Task: estimate the r2SCAN on r2SCAN+rVV10 geometries result for a surface S atom (bonded to H and Zn, and to Hf of the adsorbate; 0.1 Å below the adsorbate-free surface's top heavy atom) beside the adsorbed product of the step S-H* + Hf(NMe2)4 → S-Hf(NMe2)3* + HNMe2 on zinc-blende ZnS(110), with one H2S for each top Zn, a third of them split into SH and H (coverage 0.82 per nm²) (remark: the surface is metastable, as it has a lower form; the product may have lower forms).
Answer: Bader effective charge of sulfur in the ground state -0.49 e and S Bader charge (core-hole state, incl. hole charge) -0.36 e

Q: What does r2SCAN give for one S atom captured by the Ru monovacancy in RuAl (space group Pm$\bar{3}$m, cubic) (S next to 7 Ru and 4 Al, one Al atom moved from its own site to a site of Ru)?
A: The S Bader charge is -0.62 e and the V$_{Bader}$(S) is 12.9 Å3.